Calculated properties

When the reaction Ru(EtCp)2* → Ru(EtCp)* + (EtCp)* on Ru(0001) precovered with 10.1 H per nm² (1.59 nm² cell) is calculated with harmonic transition-state theory on rev-vdW-DF2 (remark: this method missed its lab check on clean surfaces' barriers; the search may have missed a lower arrangement of the layer; any barrier to entering the layer is left out; DFT didn't follow the whole path; may be too fast, as any rise to the separated fragments isn't counted), the log10(reaction probability per collision from the gas) at 300 °C, site blocking by the layer ignored is -6.0.
When the reaction Mo(C6H6)2* → Mo(C6H6)* + C6H6* on Mo(110) precovered with 4.6 H per nm² (1.75 nm² cell) is calculated with harmonic transition-state theory on RPBE//rev-vdW-DF2 (remark: a lower path, on which other bonds change too, may exist; the path may rise further; any barrier to entering the layer is left out; only an estimate, as no saddle converged; may be too fast, as any rise to the separated fragments isn't counted), the log10(reaction probability per collision from the gas) at 300 °C, site blocking by the layer ignored is -10.6.
When the reaction Cu(hfac)2* → Cu(hfac)* + hfac* on Al-terminated θ-CuAl2(001) precovered with 2.7 CH3 per nm² (1.83 nm² cell, hfac: hexafluoroacetylacetonate) is calculated with harmonic transition-state theory on RPBE//rev-vdW-DF2 (remark: the saddle has no imaginary mode on a rigid slab; the surface itself rearranges; may be too fast, as any rise to the separated fragments isn't counted), the log10(reaction probability per collision from the gas) at 300 °C, site blocking by the layer ignored is 0.0.
When the reaction Rh(acac)3* → Rh(CH3C(O)CHC(CH2)O)(acac)2* + H* on Rh(111) precovered with 1.3 acac per nm² (1.57 nm² cell, acac: acetylacetonate) is calculated with harmonic transition-state theory on RPBE//rev-vdW-DF2 (remark: any barrier to entering the layer is left out; may be too fast, as any rise to the separated fragments isn't counted), the log10(reaction probability per collision from the gas) at 300 °C, site blocking by the layer ignored is -37.5.
When F loss from SiF4* to give SiF3* and F* on the Si-terminated (112) facet of tetragonal-phase MoSi2 already covered by 14.5 F adatoms per nm² (1.24 nm² cell) is calculated with harmonic transition-state theory on rev-vdW-DF2 (remark: this method missed its lab check on clean surfaces' barriers; the layer has a lower arrangement that the search missed; the surface itself rearranges; counts from the reactant's rearranged layer; the top may be too high, as its layer is in a higher form than the reactant's; may include a further rebuilding of the surface; only an estimate, as no saddle converged), the log10(reaction probability per collision from the gas) at 300 °C, site blocking by the layer ignored is -31.1.
When the reaction Ir(MeCp)(chd)* → Ir(chd)* + (MeCp)* on Ir(111) precovered with 5.0 O per nm² (1.61 nm² cell, chd: 1,3-cyclohexadiene) is calculated with harmonic transition-state theory on optB88-vdW//rev-vdW-DF2 (remark: the same calculation in rev-vdW-DF2 missed its lab check on clean surfaces' barriers; the barrier may be too high, as the path starts above the reactants' lowest state; any barrier to entering the layer is left out; DFT didn't follow the whole path; may be too fast, as any rise to the separated fragments isn't counted), the log10(reaction probability per collision from the gas) at 300 °C, site blocking by the layer ignored is 0.0.